compound & space group & system & functional & remark & result \\
\hline
gaseous SeMe(NHMe) & - & name: methyl(methylamido)selenium & G0W0@ωB97X-D3(BJ)//ωB97X-D3(BJ) & not checked against measurements & binding energy of occupied level 11 (counted from the highest, with levels of like energy grouped) 22.1 eV; binding energy of occupied level 12 (counted from the highest, with levels of like energy grouped) 23.8 eV; binding energy of occupied level 13 (counted from the highest, with levels of like energy grouped) 27.8 eV \\
tetragonal strontium titanium oxide & I4/mcm, tetragonal & Co dopant on a Ti site, charge -2, spin 3/2, about Ci symmetry, nucleus: O with 1 Ti at 1.81 Å, 1 Co at 2.05 Å and 4 Sr at 2.70 to 2.79 Å, 2.05 Å from the atom with the most spin, mean of 6 alike & DD-PBE0 on HSE06 geometries & some of the distortion may be the host's own & isotropic ¹⁷O hyperfine coupling a -16.2 MHz; axial ¹⁷O hyperfine coupling b (A∥ = a + 2b) -2.25 MHz; quadrupole coupling eQVzz/h of ¹⁷O -0.67 MHz; net spin on the atom (in its Voronoi cell) 0.042 electrons \\
gaseous Et2S2 & - & name: diethyl disulfide & binary-encounter-Bethe (BEB) theory on G0W0 levels//ωB97X-D3(BJ) & not checked against measurements & electron energy at the peak of the ionization cross section 67 eV \\
transition state of the gas-phase oxidative addition Ir(EtCp)(CO) + H2O → IrH(EtCp)(OH)(CO) & - & via the spin-triplet route & ωB97X-D3(BJ) & - & O-H distance (breaking bond) 2.00 Å; O-H Mayer bond order (breaking bond) 0.12; Ir-O distance (forming bond) 2.81 Å; Ir-O Mayer bond order (forming bond) 0.20; Ir-H distance (forming bond) 1.61 Å; Ir-H Mayer bond order (forming bond) 0.82 \\
beta-gallia & - & complex formed by a C dopant on an O site and a S dopant on an O site, charge +1, spin 1/2, on the O site with 3 Ga at a mean 1.91 Å and the O site with 3 Ga at a mean 1.91 Å, about C1 symmetry, nucleus: Ga with 5 O at 1.92 to 2.03 Å, 4.29 Å from the atom with the most spin & hybrid DFT (HSE06) & this charge is never the stable one; the isotropic part lacks core polarization & isotropic ⁶⁹Ga hyperfine coupling a 22.2 MHz; axial ⁶⁹Ga hyperfine coupling b (A∥ = a + 2b) 3.30 MHz \\
near-interface hydrogen interstitial in a-Al$_2$O$_3$/bixbyite-In$_2$O$_3$(001) & - & 2.6 Å into the bixbyite In2O3 from interface 2, bonded to 1 O at charge +1, bonded to 1 Al + 1 In at charge -1 & hybrid DFT (HSE06) & one site in one model; a metastable level; not converged with the cell's size; its depth differs with its charge; this method missed its lab check; includes rebonding & vertical level above valence band of bixbyite In2O3 (charge 0 to -1) 3.42 eV; relaxation energy after the vertical transition (charge 0 to -1) 1.98 eV; vertical level above valence band of bixbyite In2O3 (charge -1 to 0) 0.49 eV; relaxation energy after the vertical transition (charge -1 to 0) 0.95 eV; mass-weighted displacement ΔQ between the charge states (0/-1) 14.6 amu^½ Å \\
α-cristobalite SiO$_2$(101) with 4.9 Q³ silanols/nm² & - & Ga atom (bonded to 2 C and Cl, and to O of the surface) of intact adsorbed GaMe2Cl, coverage 0.61 × 10¹⁴ cm⁻² & r²SCAN ΔSCF on r²SCAN+rVV10 geometries & not checked against measurements & core-level Ga 2p3/2 binding-energy shift (relative to Ga bonded to 2 C and Cl in gaseous GaMe2Cl) -1.07 eV; initial-state part of the Ga 2p3/2 shift (relative to Ga bonded to 2 C and Cl in gaseous GaMe2Cl) -0.37 eV; final-state (screening) part of the Ga 2p3/2 shift (relative to Ga bonded to 2 C and Cl in gaseous GaMe2Cl) -0.70 eV \\
an O vacancy near the interface of Al2O3 on In-terminated InAs(001) & - & 1.1 Å into the amorphous Al2O3 from interface 2, the lower cation-terminated (001) face of InAs against Al2O3, at a site bonded to 2 Al + 1 In & DFT (r2SCAN) & one site in one model; one charge is only metastable; not converged with the cell's size; a lower structure may be missing; the same calculation in HSE06 missed its lab check & transition level above valence band of InAs (+2/+1) 0.94 eV; transition level above valence band of InAs (+2/0) 0.60 eV \\